Simulation summary

We ran PET-OMat-S (machine-learned potential) on Zn<sub>4</sub>CaBa<sub>3</sub>Ge<sub>4</sub> in C2/m and found that its V/N is 27.0 Å3/atom.

We ran DFT (r2SCAN) on ordered Hf<sub>0.5</sub>Zr<sub>0.5</sub>O<sub>2</sub> in I-4m2 (under 10 GPa pressure) and found that its lattice constant a is 3.953 Å, its c is 10.32 Å, its ρ is 6.873 g/cm^3, its mean distance to the closest neighbouring atom is 2.032 Å, its minimum first-shell distance around Hf is 2.027 Å and its maximum distance from Hf to its first-shell neighbors is 2.087 Å.

We ran rev-vdW-DF2 on Ti<sub>2</sub>CAs in P6<sub>3</sub>/mmc and found that its V/N is 13.3 Å3/atom.

When ZrNb2W3 in P4/mmm is calculated with HISS, the computed electronic band gap is 0.00 eV.

We ran DFT (PBEsol) on W<sub>2</sub>TaS<sub>4</sub> in C2/m and found that its DOS within ~0.2 eV of E<sub>F</sub> is 0.401 states/eV per atom, its arithmetic mean of the Voigt and Reuss shear moduli is 86.01 GPa, its Hill-averaged Young's modulus is 215.9 GPa, its ν (Hill average) is 0.255, its polycrystalline P-wave velocity is 5.106 km/s and its polycrystalline transverse sound velocity is 2.928 km/s.

We ran DFT (PBEsol) on RbBiSe2 in R-3m (remark: without LO-TO splitting) and found that its highest phonon wavenumber at q = 0 (without LO–TO splitting) is 159 1/cm.

When BaRbSbCl<sub>6</sub> in P312 is calculated with AM05, the V/N is 38.7 Å3/atom.

We ran hybrid DFT (HSE06) on Mn4Rh4BiSb3 in P-43m and found that its computed electronic band gap is 0.00 eV.